tetragonal SrCuBiF (P4/nmm, No. 129); r2SCAN; density: 7.25 g/cm³; energy above competing phases: 112 meV/atom; cohesive energy: 3.96 eV/atom; states at Fermi level: 0.21 per eV per atom